Calculated properties

We ran r2SCAN on monoclinic Ti<sub>6</sub>Pd<sub>2</sub>Cu<sub>2</sub>La<sub>2</sub>Sr<sub>13</sub>O<sub>35</sub> (Cm) and found that its crystallographic density D<sub>x</sub> is 5.60 g cm⁻³, its energy above the convex hull of competing phases is 12 meV/atom and its cohesive energy is 5.80 eV atom⁻¹.
We ran r2SCAN on cubic GaIr (P2<sub>1</sub>3) and found that its crystallographic density D<sub>x</sub> is 15.14 g cm⁻³, its energy above the convex hull of competing phases is 17 meV/atom and its cohesive energy is 5.38 eV atom⁻¹.